Calculated properties

tetragonal NbFeCo₃Cu₃ (P-4m2), -2.4% uniaxial strain along [001] by PBEsol => density of states within about 0.2 eV of the Fermi level 0.598 states/eV per atom, spin polarisation near the Fermi level -68.23 %, largest spin moment on one atom 2.804 μB, energy relative to the unstrained cell 3.346 meV/atom, uniaxial stress, positive in tension -3.603 GPa